Simulation summary

(010) orthorhombic Nb2IrPdSi2 surface in Pmc21, no. 26, 22.0 Å film | DFT-r2SCAN | surface energy per unit area: 2.82 J/m^2
orthorhombic IrCo2Al4 in Cmmm, no. 65 | SCAN | mean density of states in a window of roughly ±0.4 eV centred on EF: 0.424 states/eV per atom
tetragonal Rh4ZnGe2 in P4/mmm, no. 123, neutral rhodium vacancy (V_Rh), 28-atom cell | DFT-HSE06 | mean density of states in a window of roughly ±0.4 eV centred on EF: 0.266 states/eV per atom
monoclinic Ca2Pt2Sn in C2/m, no. 12, indium atom occupying a tin lattice site (In_Sn), 1 in 6 | rev-vdW-DF2 | mean density of states in a window of roughly ±0.4 eV centred on EF: 0.473 states/eV per atom
(100) orthorhombic RbBaBr3 surface in Pmmn, no. 59, 9.8 Å film | r2SCAN+rVV10 | surface energy per unit area: 0.32 J/m^2
Hf2Ti4In2C in I4/mmm, neutral In-on-Ti antisite, 36-atom cell | HISS | mean density of states in a window of roughly ±0.4 eV centred on EF: 0.554 states/eV per atom
stannite Cu2CdGeS4 | DFT-r2SCAN | effective mass of electrons: 0.14 m0
Ti3RuZn2 in P4/mmm, (101) surface, 8.8 Å film | WC | E_vac − EF: 3.84 eV
ScPd2In2 in P-3m1 | DFT-PBEsol | mean density of states in a window of roughly ±0.2 eV centred on EF: 0.357 states/eV per atom
trigonal Ca6Sn2O in P-3m1, no. 164, neutral helium in an interstitial position (He_i), 27-atom cell, from the pure elements | DFT-HSE06 (remark: doubtful: it includes the strain energy of another functional's geometry) | defect formation energy: 1.77 eV
(010) monoclinic Rb4NiO4 surface in C2/m, no. 12, 12.7 Å film | DFT-PBEsol | surface energy per unit area: 0.55 J/m^2
(001) orthorhombic BaAu2VSe4 surface in I222, no. 23, 8.3 Å film | DFT-HSE06 (remark: doubtful: this k-mesh is coarse for a metal) | electron affinity (EA): 4.69 eV
InAl5P2BiAs3 in P1 | DFT-PBEsol | ρ_calc: 4.278 g/cm^3 | ⟨dNN⟩: 2.448 angstrom | a: 8.177 angstrom | lattice constant b: 9.129 angstrom | c-axis lattice parameter: 9.139 angstrom | average distance from Bi to its 4 nearest neighbors: 2.680 angstrom
monoclinic Hf4S5SeTe2 in Pm, no. 6, 2D sheet, 1 layer | HSE06+D3 | ⟨dNN⟩: 2.591 angstrom | vertical distance between the top and bottom atoms: 3.513 angstrom | a: 3.721 angstrom | lattice constant b: 12.85 angstrom
Zr8N2O3 in C2/m | MACE-MPA-0 (machine-learned potential) | Hill shear modulus: 82.24 GPa | VRH-averaged elastic modulus E: 214.1 GPa | ν (Hill average): 0.302 | polycrystalline longitudinal sound velocity: 6.505 km s⁻¹ | aggregate shear-wave velocity VS: 3.467 km s⁻¹ | elastic-constant Debye temperature TD: 467.1 K
triclinic CdIn7P4As3Sb in P1, no. 1, middle pair | DFT (LDA) (remark: doubtful: it includes the strain energy of another functional's geometry) | pair binding energy (negative = bound): 0.054 eV
tetragonal Ca2YZn3 in P4/mmm, no. 123 | DFT-r2SCAN | enthalpy of formation: -0.29 eV atom⁻¹
tetragonal CoPt3 in I4/mmm, no. 139, zinc atom occupying a cobalt lattice site (Zn_Co), 1 in 8 | vdW-DF2 (remark: doubtful: it includes the strain energy of another functional's geometry) | energy of substitution: -0.71 eV
(100) tetragonal CaNiSb2 surface in P4/nmm, no. 129, 4.3 Å film | DFT (LDA) | E_vac − EF: 4.59 eV
Hf3Mn2Ag in P4/mmm, Zn substituting for Ag, 1 in 4 | vdW-DF2 | mean density of states in a window of roughly ±0.4 eV centred on EF: 0.883 states/eV per atom
Sc3In2Te6 in C2/m, (010) surface, 12.3 Å film | r2SCAN+rVV10+SOC (remark: doubtful: it includes the strain energy of another functional's geometry) | surface energy per unit area: 0.75 J/m^2
Ru2Ni3Cu2 in R3m, Ag substituting for Cu (next to 6 Cu and 6 Ni), 25% Ag | r2SCAN+rVV10 | mean density of states in a window of roughly ±0.4 eV centred on EF: 1.025 states/eV per atom | spin polarization near the Fermi level: -37.60 % | max. atomic spin moment ms: 0.755 Bohr magnetons
trigonal Ge2As2Te5 in P-3m1, no. 164, zirconium atom occupying a tellurium lattice site (Zr_Te) (next to 3 As), 1 in 20 | r2SCAN-L | calculated energy gap between occupied and unoccupied states: 0.000 eV
rhombohedral MgPt3O8 in R-3m, no. 166, neutral platinum on the magnesium site (Pt_Mg), 48-atom cell, from the pure elements | rVV10 (remark: doubtful) | defect formation energy: 3.54 eV
Nb2TiMoC4 in I-4m2, Hf substituting for Mo, 1 in 4 | WC | mean density of states in a window of roughly ±0.4 eV centred on EF: 0.385 states/eV per atom
Pt3PdSe8, neutral palladium vacancy (V_Pd) in a sheet, 48-atom cell | HSEsol | calculated largest energy gap near the Fermi level: 0.733 eV | calculated energy gap between occupied and unoccupied states: 0.733 eV
W2RuPt in I4/mmm, neutral Pt vacancy, 32-atom cell | DFT-HSE06 | mean density of states in a window of roughly ±0.4 eV centred on EF: 0.406 states/eV per atom
tetragonal AuAg2GeSe4 in I-4, no. 82, lithium atom occupying a silver lattice site (Li_Ag) (site 2 of 2), 1 in 8 | DFT-r2SCAN | a: 5.892 angstrom | c-axis lattice parameter: 11.68 angstrom | mean dopant–neighbour distance over the 4 closest atoms: 2.570 angstrom | volume change per atom: -0.679 %
Li2MgIn in Fm-3m, (110) surface, 14.1 Å film | r2SCAN+SOC | E_vac − EF: 3.79 eV
Ba2MgAl2As4 in P-1, Ag substituting for Mg, 1 in 4 | DFT-HSE06 (remark: doubtful: it includes the strain energy of another functional's geometry) | energy of substitution: 1.91 eV
(010) orthorhombic MnFeGe surface in Pmmn, no. 59, 5.7 Å film | HSE12s | E_vac − EF: 4.40 eV
(010) orthorhombic Ca2VO4 surface in Pbam, no. 55, 4.6 Å film | TASK | net magnetic moment μ: 0.14 Bohr magnetons per atom